Computed values

Compound	Space group	Functional	Result
Ce4Pd12Sn25	Im-3	DFT-r2SCAN	shortest Pd–Sn distance 2.64 Å; NN Sn–Sn separation 2.98 Å; shortest Ce–Pd distance 3.37 Å
InMg2Sr6	No. 69	DFT-r2SCAN	shortest Sr–In distance 3.53 Å; shortest Sr–Mg distance 3.57 Å
Rh3ZnO6	No. 65	DFT-r2SCAN	shortest Rh–O distance 1.90 Å; shortest Zn–O distance 2.10 Å
Mg3PdAg	Cmcm	DFT-r2SCAN	shortest Mg–Pd distance 2.74 Å; shortest Mg–Ag distance 2.77 Å
CdCo4O8	C2/m	r2SCAN+U	shortest Co–O distance 1.86 Å; shortest Cd–O distance 2.32 Å
Ni2La2Ge3	No. 63	DFT-r2SCAN	shortest Ni–Ge distance 2.54 Å; NN Ge–Ge separation 2.55 Å; shortest La–Ni distance 2.89 Å; shortest La–Ge distance 3.06 Å
PuRb3F6	No. 5	DFT-r2SCAN	shortest Pu–F distance 2.27 Å; shortest Rb–F distance 2.72 Å
IrPbK3O6	No. 167	DFT-r2SCAN	shortest Ir–O distance 1.96 Å; shortest Pb–O distance 2.28 Å; shortest K–O distance 2.79 Å
tetragonal triiron boride	No. 82	DFT-r2SCAN	shortest Fe–B distance 2.12 Å
ZnAu6Ge	No. 139	DFT-r2SCAN	shortest Au–Zn distance 2.76 Å; NN Au–Au separation 2.77 Å; shortest Au–Ge distance 2.84 Å
ZrInAl	I41/amd	DFT-r2SCAN	shortest Zr–Al distance 2.88 Å; NN In–In separation 3.04 Å
Ta2PuRb2O7	No. 139	r2SCAN+U	shortest Ta–O distance 1.85 Å; shortest Pu–O distance 2.71 Å; shortest Rb–O distance 2.86 Å
AuNiSb4	No. 14	DFT-r2SCAN	shortest Ni–Sb distance 2.55 Å; shortest Au–Sb distance 2.76 Å
InTiCu2	No. 194	DFT-r2SCAN	NN Cu–Cu separation 2.39 Å; shortest Cu–In distance 2.59 Å; shortest Cu–Ti distance 2.65 Å
CuMnRuO6	C2/c	r2SCAN+U	shortest Ru–O distance 1.86 Å; shortest Mn–O distance 1.88 Å; shortest Cu–O distance 1.98 Å
Al6Pd4Ca	No. 187	DFT-r2SCAN	shortest Pd–Al distance 2.52 Å; shortest Ca–Al distance 3.25 Å
MgRa2P2	No. 36	r2SCAN+rVV10	shortest Mg–P distance 2.65 Å; shortest Ra–P distance 3.18 Å
TaNpKO6	No. 74	DFT-r2SCAN	shortest Ta–O distance 1.95 Å; shortest Np–O distance 2.04 Å; shortest K–O distance 2.88 Å
In2RhMg6	No. 189	DFT-r2SCAN	shortest Mg–Rh distance 2.66 Å; shortest Mg–In distance 3.06 Å
Au2RhSc3	No. 123	DFT-r2SCAN	shortest Sc–Rh distance 2.81 Å; shortest Sc–Au distance 2.91 Å
Sn3CoMn2	No. 65	DFT-r2SCAN	shortest Mn–Co distance 2.69 Å; shortest Mn–Sn distance 2.69 Å; shortest Co–Sn distance 2.73 Å
Mn3Ni12Ge	P4/mmm	DFT-r2SCAN	shortest Ni–Ge distance 2.49 Å; NN Ni–Ni separation 2.49 Å; shortest Mn–Ni distance 2.50 Å
HfLi2NaF8	No. 82	DFT-r2SCAN	shortest Li–F distance 1.87 Å; shortest Hf–F distance 2.06 Å; shortest Na–F distance 2.32 Å
CsHg3Cl7	C2/m	r2SCAN+rVV10	shortest Hg–Cl distance 2.34 Å; shortest Cs–Cl distance 3.30 Å
La6P3Se2S	No. 12	r2SCAN+rVV10	shortest La–P distance 2.95 Å; shortest La–S distance 3.04 Å; shortest La–Se distance 3.08 Å
NaH3Se2O6	No. 7	DFT-r2SCAN	shortest H–O distance 0.99 Å; shortest Se–O distance 1.65 Å; shortest Na–O distance 2.31 Å
Mn5Ge3	No. 140	DFT-r2SCAN	shortest Mn–Ge distance 2.52 Å; NN Ge–Ge separation 2.57 Å
Bi4Po3S3	No. 160	r2SCAN+rVV10	shortest Bi–S distance 2.78 Å; shortest Bi–Po distance 3.08 Å
Cr4Ga2O9	No. 165	r2SCAN+U	shortest Ga–O distance 1.94 Å; shortest Cr–O distance 1.96 Å
Pt9RuCr2	No. 123	DFT-r2SCAN	shortest Cr–Pt distance 2.75 Å; NN Pt–Pt separation 2.76 Å; shortest Ru–Pt distance 2.76 Å
Sc6SnAs2Te3	C2/m	DFT-r2SCAN	shortest Sc–As distance 2.70 Å; shortest Sc–Sn distance 2.84 Å; shortest Sc–Te distance 2.93 Å
Mn2AgTl3Se6	No. 12	DFT-r2SCAN	shortest Mn–Se distance 2.58 Å; shortest Ag–Se distance 2.73 Å; shortest Tl–Se distance 3.09 Å